DFT results

[r²SCAN+SOC] TaIr₃ [R3̄m], (0001) surface plane, 11.1 Å slab: work function = 5.45 eV
[HSEsol] Pd₈Au₃, thin (100)-oriented layer, thickness ≈ 8 Å, indexed as {510} in the underlying cubic cell, Pt substituted for the outermost Pd: work function = 5.35 eV
[r²SCAN+SOC] Sr₂Pt₂In [C2/c], (0 1 0) surface plane, 5.9 Å slab: work function = 2.93 eV
[r²SCAN] MnRuNiGa [F4̄3m], (1 1 0) surface plane, 6.2 Å slab: work function = 4.52 eV
[r²SCAN+SOC] Y₂CuGa [Fm3̄m], (1 1 0) surface plane, 9.9 Å slab: work function = 3.50 eV
[DFT-LDA] Sn₃BiTe₄ [R3̄m], (101̄0) surface plane, 4.0 Å slab (remark: doubtful: the cells may differ in a second way, such as a distortion that only some of them made, so their differences needn't come from the stated change): work function = 5.05 eV
[HSE] WRu3 [I4/mmm], (100) surface, 5.7 Å film: work function = 4.69 eV
[r²SCAN] Y₃ZnGa₂ [P4/mmm], (1 1 0) surface plane, 7.4 Å slab (remark: doubtful: the cell's symmetry or starting geometry may have kept it from a lower structure): work function = 3.65 eV
[GGA-PBEsol] LaCoGe₂ [Cmcm], (0 0 1) surface plane, 10.5 Å slab: work function = 3.92 eV
[GGA-PBEsol] Co₂Si₃ [P3̄m1], (0001) surface plane, 4.6 Å slab (remark: doubtful: a missing or small moment may come from starting with too little spin, or none): work function = 4.73 eV
[GGA-PBEsol] CoNi2Al4 [C2/m], (100) surface, 4.4 Å film (remark: doubtful: the k-mesh, or the interpolation on it, may be too coarse): work function = 4.27 eV
[GGA-PBEsol] Sc₃Pd₂Zn₃ [P6̄2m], (101̄0) surface plane, 6.0 Å slab: work function = 3.56 eV
[OFR2] Y₅Ru₄Ni [P4/mmm], (1 1 0) surface plane, 4.8 Å slab: work function = 3.00 eV
[r²SCAN+D3(BJ)] Sc₃As₂S [P3̄m1], (101̄0) surface plane, 16.3 Å slab: work function = 3.93 eV
[MVS] eta-AuSn4 [Ccce], (100) surface, 13.1 Å film: work function = 4.39 eV
[vdW-DF] GaSnBi, thin (110)-oriented layer, thickness ≈ 12 Å, In substituted for the outermost Ga: work function = 3.78 eV
[r²SCAN+SOC] Zr₂ZnAl [I4/mmm], (1 0 0) surface plane, 6.4 Å slab: work function = 3.71 eV
[HSEsol] V₅Cr₄ [I4/mmm], (1 1 0) surface plane, 12.3 Å slab: work function = 5.06 eV
[GGA-PBEsol] Ta₂CrS₆ [C2/m], atomically thin sheet, 1L: work function = 5.43 eV
[GGA-PBEsol] PdZn₃ [I4/mmm], (1 0 0) surface plane, 3.8 Å slab: work function = 4.23 eV
[DFT-LDA] WPtNi [I4mm], (1 1 0) surface plane, 9.6 Å slab: work function = 5.20 eV
[HSE] Sc₃Ir₂Cu [P4/mmm], (1 1 0) surface plane, 8.9 Å slab: work function = 3.92 eV
[optB88-vdW] CrNi4 [I4/m], (110) surface, 7.8 Å film: work function = 4.21 eV
[r²SCAN+D3(BJ)] HfNb₂Se₆ [C2/m], atomically thin sheet, 2-layer slab: work function = 5.30 eV
[r²SCAN] IrPtGe₄, thin (110)-oriented layer, thickness ≈ 8 Å, Pd substituted for the outermost Ir: work function = 4.80 eV
[r²SCAN] Ni2HfSi [Pmma], (001) surface, 18.1 Å film: work function = 4.06 eV
[GGA-PBEsol] Y2ScCu3 [P4/mmm], (101) surface, 12.7 Å film: work function = 3.40 eV
[DFT-LDA] Rb₂TcCl₂Br₄ [I4/mmm], (1 0 1) surface plane, 17.5 Å slab: work function = 5.09 eV
[r²SCAN] Hf₅TaRu₆ [Immm], (0 0 1) surface plane, 6.8 Å slab: work function = 4.40 eV
[HISS] CrMnAl₂, thin (110)-oriented layer, ca. 10 Å thick: work function = 4.72 eV
[HSE] Fe₂Al [I4/mmm], (1 1 0) surface plane, 10.1 Å slab: work function = 4.66 eV
[GGA-PBEsol] La₈Ag₂Al [C2/m], (1 1 0) surface plane, 4.9 Å slab: work function = 2.96 eV